DFT results

formula & space group & system & method & remark & result \\
\hline
Ni7SnAl4 & P-3m1 & - & SevenNet-l3i5 (machine-learned potential) & - & shear modulus (Hill average) 26.36 GPa; Young's modulus (Hill average) 74.88 GPa; elastic constant C11 248.6 GPa; elastic constant C12 138.5 GPa; elastic constant C13 116.4 GPa; elastic constant C33 192.2 GPa \\
Y3FeAl5 & P-62m & - & DFT-PBEsol & not the ground state & net magnetic moment 0.14 μB/atom \\
PtIn2GeO6 & R3 & +3.6% uniaxial strain along [0001] & r2SCAN+D3(BJ) & - & energy relative to the unstrained cell 5.681 meV/atom; uniaxial stress, positive in tension 4.396 GPa \\
VW2Si6 & Immm & uniaxial strain ∥ [100]: +0.8% & DFT (r2SCAN) & - & volume 13.2 Å³/atom \\
HgPbS2 & P-4m2 & - & DFT (LDA) & - & mean electron effective mass 0.26 m_e \\
MgLaIrGe2 & F222 & ordered F222 structure & DFT (r2SCAN) & - & density of states within about 0.4 eV of the Fermi level 0.442 states/eV per atom; energy relative to the I-4m2 order 27.11 meV/atom \\
MoPt3 & I4/mmm & - & DFT (r2SCAN) & - & volume 15.2 Å³/atom \\
K2ScAlF4Cl4 & I4/mmm & - & SG4 & - & theoretical smallest direct gap 4.443 eV \\
Cs2WBr6 & Fm-3m & - & PBEsol+U & - & density of states within about 0.2 eV of the Fermi level 1.209 states/eV per atom; shear modulus (Hill average) 6.67 GPa; Young's modulus (Hill average) 16.98 GPa; elastic constant C11 18.91 GPa; elastic constant C12 9.23 GPa; elastic constant C44 8.27 GPa \\
ReCoGe & P-62m & - & MS-PBEl & - & net magnetic moment 0.25 μB/atom \\
Rb2CuCrCl6 & P-3m1 & ferromagnetic alignment & DFT (r2SCAN) & - & theoretical band gap 0.65 eV \\
NaKIn2O2 & Cm & - & hybrid DFT (HSE06) & - & theoretical smallest direct gap 1.105 eV \\
NbNi2Al3 & P4/mmm & - & hybrid DFT (HSE06) & - & volume 13.3 Å³/atom \\
PrAuO3 & R-3c & - & SevenNet-0 (machine-learned potential) & - & lowest optical phonon at the zone centre (negative if imaginary) -145.1 cm⁻¹ \\
Ba3SrTa2O9 & P6_3/m & +0.8% (0001) biaxial strain & hybrid DFT (HSE06) & - & strain normal to the (0001) plane -0.855 % \\
MgFeIrSn & F-43m & - & MACE-MPA-0 (machine-learned potential) & without LO-TO splitting & highest zone-center phonon frequency 269 cm-1 \\
Co2NiCu2 & R-3m & - & DFT-PBEsol & - & volume 10.8 Å³/atom \\
CSe2 & Pa-3 & - & LAK & doubtful: it includes the strain energy of another functional's geometry & energy relative to the Pnma structure 2.05 meV/atom \\
Ta2NbW2Si4 & C2/m & - & PET-OMAD-S (machine-learned potential) & without LO-TO splitting & highest zone-center phonon frequency 454 cm-1 \\
MgZn2Bi2 & P-3m1 & - & HSE12s & - & theoretical band gap 0.00 eV \\
Ge3Sc2Se3Te3 & R3m & under an applied pressure of 1 GPa & r2SCAN+rVV10 & - & density of states within about 0.4 eV of the Fermi level 0.207 states/eV per atom \\
Y3Ru2Sn & P4/mmm & - & DFT-PBEsol & - & formation energy -0.44 eV/atom \\
AgAl3Bi2Se2 & P-4m2 & at 1 GPa & hybrid DFT (HSE06) & - & theoretical band gap 0.45 eV \\
C18H12N4 & P-1 & under an applied pressure of 1.5 GPa & HSE06+D3 & - & mean electron effective mass 1.05 m_e \\